Task: estimate the r²SCAN+rVV10 result for SnS-structured monolayer SnSiSSe with Si and S uppermost and Sn and Se lowermost (structural relaxation initialized in a polar state) (remark: not checked against measurements; another form is lower than the polar one).
Answer: effective charge of a metal atom over its polar displacement 4.0 e